Calculated properties

Formula & Symmetry & Functional & Result \\
\hline
Cs$_{4}$Na$_{3}$CaBiTe$_{3}$ & C2/m & HSE06+D3 & heat of formation -1.11 eV/atom \\
AuZn$_{16}$Ge$_{8}$Si$_{8}$As$_{31}$ & P1 & r²SCANh & heat of formation -0.23 eV/atom \\
YPd$_{5}$Bi$_{2}$ & I4/mmm & r2SCAN & current spin polarisation (positive for majority spin) 0.00 % \\
Ba2NiPtO6 & P-3 & r²SCAN+U & volumetric mass density 7.21 g/cm3; energy relative to competing phases 8 meV/atom \\